First-principles data

monoclinic silver bismuth copper fluoride AgBiCuF6 (C2/c) by r2SCAN+U → magnetization M 0.00 μB/atom
cubic vanadium gallium arsenide V6GaAs (Pm-3) by r²SCAN → magnetization M 0.14 μB/atom
tetragonal rubidium copper manganese sulfide RbCuMnS2 (I-4m2) by r²SCAN → magnetization M 0.00 μB/atom
rhombohedral lithium scandium uranium sulfide Li4Sc3US8 (R-3m) by r²SCAN → magnetization M 0.19 μB/atom
Mg4CoO5 (P-1) by r2SCAN+U → magnetization M 0.00 μB/atom
orthorhombic Hf3Co intermetallic (Imm2) by r²SCAN → magnetization M 0.17 μB/atom
cubic NbMn4Ga intermetallic (F-43m) by r²SCAN → magnetization M 0.00 μB/atom
orthorhombic gadolinium iron phosphide GdFe5P3 (Pnma) by r²SCAN → magnetization M 0.00 μB/atom
tetragonal Rh2NiSn intermetallic (I4/mmm) by r²SCAN → magnetization M 0.38 μB/atom; vs measured: Rh2NiSn (phase not stated): saturation moment per atom = 0.15 μB (4.2 K, in 66 kOe)
tetragonal FeCo2Ni intermetallic (I-4m2) by r²SCAN → magnetization M 1.75 μB/atom
cubic Ta2WMn intermetallic (Fm-3m) by r²SCAN → magnetization M 0.17 μB/atom
rhombohedral barium nickel platinum phosphide Ba2NiPt6P (R-3m) by r²SCAN → magnetization M 0.10 μB/atom
cubic strontium neptunium fluoride SrNpF6 (Fm-3m) by r2SCAN+U → magnetization M 0.38 μB/atom
Ba3Fe2MoO9 (P-3m1) by r2SCAN+U → magnetization M 0.00 μB/atom
LiYbPb (P-6m2) by r²SCAN → magnetization M 0.00 μB/atom
rhombohedral bismuth scandium chromium oxide BiScCr2O6 (R3) by r2SCAN+U → magnetization M 0.00 μB/atom